With DFT (PBEsol), we obtain for Cu on the Ru site (CuRu) (next to 6 Pt and 6 Ru) in PtRu$_{2}$ [No. 155] (1 in 16) a substitution energy E$_{sub}$ of 0.46 eV. With r2SCAN meta-GGA, we obtain for Ge$_{2}$IrPd (010) [No. 26] (12.4 Å film) a nearest-neighbor distance averaged over all atoms of 2.461 Å, a slab thickness d between the centres of the outermost atoms of 11.25 Å and a min. internuclear distance of 2.431 Å.